Simulation summary

## a free-standing (001) film of 6 cation layers cut from monoclinic (P21/c) ZrO2, with 2 × (O replaced by NH) on each face per 27 Å² cell
r2SCAN+rVV10 results
remark: the same calculation in HSE06 missed its lab check; sensitive to the arrangement of H; the k-mesh can miss a band edge
mean bulk-based ionization potential (IP) of the top and bottom surfaces: 5.90 eV

## substrate-free HfO2 film with a thickness of 5 cation layers, cut parallel to the (111) plane of the polar Pca21 crystal, polar axis: c, surface substitution: O by NH, 4 per face, cell area: 45 Å²
r2SCAN+rVV10 results
remark: the same calculation in HSE06 missed its lab check; sensitive to the arrangement of H; the k-mesh can miss a band edge
ionization energy from the bulk VBM at the positive polar surface: 4.79 eV
ionization energy (IE) from the bulk VBM at the face with negative polarization charge: 6.41 eV

## free-standing (-111) slab of monoclinic (P21/c) Hf0.5Zr0.5O2 with 5 cation layers, ordering: alternating Hf/Zr planes, added O (as peroxide): 4 per face per cell, cell area: 44 Å²
r2SCAN+rVV10 results
remark: the same calculation in HSE06 missed its lab check; the k-mesh can miss a band edge
bulk-referenced ionization potential on the side with the higher vacuum level: 8.90 eV
ionization energy from the bulk VBM at the surface with the lower vacuum level: 8.85 eV

## freestanding corundum-type Al2O3 (α phase, R-3c) nanosheet with (11-20) faces and a thickness of 6 cation layers, orientation referred to a 4.8 Å × 4.8 Å × 13.0 Å cell, in-plane strain εxx = εyy = +2%, uncovered faces
r2SCAN+rVV10 results
remark: the same calculation in HSE06 missed its lab check; the k-mesh can miss a band edge
mean bulk-based ionization potential (IP) of the top and bottom surfaces: 8.60 eV